Simulation summary

With r2SCAN0, we obtain for Th2Se5 [Pbcn] (at the r2SCAN geometry) a calculated bandgap energy of 2.04 eV.